Simulation summary

| Compound | Space group | System | Functional | Remark | Result | experiment |
|---|---|---|---|---|---|---|
| stishovite (silica) | - | (100) surface, thickness t = 4.2 Å | DFT-PBEsol | - | electron affinity (EA) 4.17 eV | SiO2 (amorphous): electron affinity 0.9 eV (298 K) |
| In2PAs | R3m | (11-20) surface, 8.6 Å film | DFT-HSE06 | - | electron affinity (EA) 3.82 eV | - |
| TiSnO4 | Pmn21 | (100) surface, 9.2 Å film | PBEsol+U | - | calculated VBM–CBM gap 1.36 eV | - |
| CoIrPt4Ni2Si8 | Cm | - | DFT-r2SCAN | doubtful: it includes the strain energy of another functional's geometry | enthalpy of formation -0.62 eV atom⁻¹ | - |
| InAl2SbAs2 | Imm2 | (100) surface, thickness t = 8.4 Å | MACE-MPA-0+D3(BJ) (machine-learned potential) | - | surface energy 0.69 J/m^2 | - |
| WTiO4 | I-4m2 | - | DFT-PBEsol | - | mean atomic volume 10.8 Å3/atom | - |
| Mn2ZnAl | P4/mmm | (110) surface, thickness t = 5.7 Å | DFT-PBEsol | - | density of states within about 0.2 eV of the Fermi energy 0.818 states/eV per atom; spin polarization ratio near the Fermi energy -34.01 %; largest local spin magnetic moment μ_spin 3.001 μB | - |
| ordered Ta0.5Nb0.5OS | Cm | 2D form, layer number N = 1 | DFT-PBE | - | density of states within about 0.2 eV of the Fermi energy 0.388 states/eV per atom | - |
| SnO (tin monoxide) | Pmn21 | 2D form, number of layers: 2 | DFT (LDA) | - | cleaving energy 0.32 J/m^2 | - |
| Zn3Al2S6 | R3 | As incorporated on the S sublattice (As_{S}) (site 3 of 4), 1/18 substitution | DFT-PBEsol | - | total spin moment per cell 1 μB; largest local spin magnetic moment μ_spin 0.331 μB | - |
| YScGa2N4 | C2/m | - | PET-MAD-S 1.6 (machine-learned potential) | - | mean atomic volume 11.1 Å3/atom | - |
| CdSnPSb | R3m | (11-20) surface, thickness t = 4.4 Å | DFT-PBE | - | electron affinity (EA) 4.16 eV | - |